[HSE06] HfIr2Zn (Fm-3m), Al substituting for Zn, 1 in 8 (remark: doubtful): substitution energy = -1.0 eV
[r2SCAN] Ta2NbNi3Al6 (Cm): unit-cell parameter a = 10.16 angstrom, b lattice parameter = 2.870 angstrom, cell length c = 12.69 angstrom
[LDA] Pd2Si (Fm-3m, No. 225): electronic DOS in a window of about ±0.2 eV centered on the Fermi energy = 0.584 states/eV per atom, mean carrier speed at the Fermi energy = 5.478 10⁵ m/s
[PBEsol] BaAg2SnSe3Te (P1), Al substituting for Sn, 1 in 4: calculated gap between the highest occupied and lowest unoccupied levels = 0.000 eV
[PET-OMat-S+D3(BJ) (machine-learned potential)] Cs2Na3Br5 (C2/m): ΘD (elastic) = 150.0 K
[PBEsol] AgInSe2 (R-3m, No. 166), substitutional tungsten impurity at the indium site (W_In), 1 in 7: substitution energy = 1.8 eV
[vdW-DF-cx] AgCu6(0 1 0) (Immm, No. 71), 7.0 Å film (remark: doubtful): electronic DOS in a window of about ±0.2 eV centered on the Fermi energy = 0.291 states/eV per atom
[HSE06+D3(BJ)] Hf2PSe2 (R-3m) (remark: doubtful: it includes the strain energy of another functional's geometry): enthalpy of formation = -1.5 eV/atom
[HSE06] MnCuGa(10-10) (P-62m, No. 189), 8.1 Å film: electronic DOS in a window of about ±0.2 eV centered on the Fermi energy = 0.307 states/eV per atom, spin polarization near EF = -35.91 %, largest on-site spin moment = 4.332 Bohr magnetons
[HSE06] CeNi2Si2(1 0 0) (I4/mmm, No. 139), 4.0 Å film: electronic DOS in a window of about ±0.2 eV centered on the Fermi energy = 0.645 states/eV per atom
[r2SCAN] YSc7N8 (Pmmm, No. 47), substitutional aluminum impurity at the scandium site (Al_Sc) (site 3 of 4), 1 in 14: substitution energy = 2.7 eV
[PBEsol] PtCoGe (P3m1): elastic tensor component C13 = 151.6 GPa, elastic tensor component C33 = 135.8 GPa, elastic tensor component C44 = 49.50 GPa, largest on-site spin moment = 0.185 Bohr magnetons, Hill-averaged Poisson ratio = 0.387, polycrystalline P-wave velocity = 4.033 km/s
[PBEsol] ordered In0.5Ga0.5Bi, (110) film, about 13 Å thick (on the ordered crystal's own axes) (remark: doubtful): electronic DOS in a window of about ±0.2 eV centered on the Fermi energy = 0.410 states/eV per atom
[r2SCAN] HfTi3Bi2P2 (P3m1): cell volume per atom = 19 Å³/atom
[optPBE-vdW] CdHfF6, (001) film, about 8 Å thick, with Br for the outermost F: calculated minimum direct band gap = 2.934 eV
[HSE06] Ca2Ir4ZnGe3 (P-4m2, No. 115): electronic DOS in a window of about ±0.4 eV centered on the Fermi energy = 0.291 states/eV per atom